Formula & System & Method & Remark & Result \\
\hline
α-cristobalite SiO2(101) with 4.9 Si-CH3 per nm² & N atom (in N2O; bonded to N, and to C of the surface) of reacted N2O (turned into CH3N2O (with CH3 from the slab, on Si)), coverage 0.61 per nm² & r²SCAN ΔSCF on r²SCAN+rVV10 geometries & not checked against measurements; other products may be lower; less sure, as electrons probably drifted into a level that the hole pulls down & core-level N 1s binding-energy shift (relative to N bonded to N in gaseous N2O) -2.82 eV; final-state (screening) part of the N 1s shift (relative to N bonded to N in gaseous N2O) -2.06 eV \\
Ru(0001) surface with a monolayer of hydrogen adsorbed at fcc hollow sites & N atom (in C8H25MoN4; bonded to H, 2 C and Mo) of reacted Mo(NMe2)4 (turned into C8H25MoN4 (with H from the slab, on Ru)), 0.99 nm⁻² coverage & RPBE ΔSCF on r²SCAN+rVV10 geometries & not checked against measurements; other products may be lower & core-level N 1s binding-energy shift (relative to N bonded to 2 C and Mo in gaseous Mo(NMe2)4, after adding the adsorbate-free surface's work function) 1.40 eV \\
monoclinic HfO₂(001) hydroxylated to 7.6 bridged OH groups/nm² & N atom (in C6H18N3Sn; bonded to 2 C and Sn, and to Hf of the surface) of the adsorbed product of the step O-H* + Sn(NMe2)4 → O-Sn(NMe2)3* + HNMe2, 0.95 nm⁻² coverage & r²SCAN ΔSCF on r²SCAN+rVV10 geometries & not checked against measurements; the product may have lower forms & core-level N 1s binding-energy shift (relative to N bonded to 2 C and Sn in gaseous Sn(NMe2)4) -0.16 eV; initial-state part of the N 1s shift (relative to N bonded to 2 C and Sn in gaseous Sn(NMe2)4) 0.99 eV; final-state (screening) part of the N 1s shift (relative to N bonded to 2 C and Sn in gaseous Sn(NMe2)4) -1.15 eV \\
β-silicon nitride & pair made of a carbon dopant on a nitrogen site and hydrogen in an interstitial position, charge 0, on the N site with 3 Si at 1.73 to 1.74 Å, atom: N with 3 Si at 1.72 to 1.74 Å, 2.5 Å from the defect & PBEsol ΔSCF on r²SCAN geometries & such values missed their lab check & core-level N 1s binding-energy shift (relative to the same site in the perfect crystal) -0.09 eV; core-level N 1s binding-energy shift (relative to the mean over N's sites in the perfect crystal) 0.00 eV \\